isolated slab with 6 metal-atom layers built from bulk ferroelectric Pca21 HfO2 in the (100) orientation, polar axis c, 1×2 cell, bare, doped with 2 Y for Hf and 1 O vacancy per 51 Å² cell, dopants in the middle layers; PBEsol on r²SCAN+rVV10 geometries (remark: not checked against measurements; the doped film is only metastable); solution energy relative to bixbyite Y2O3 and monoclinic HfO2 0.634 eV per Y; absolute change in vacuum-level offset upon doping 0.38 eV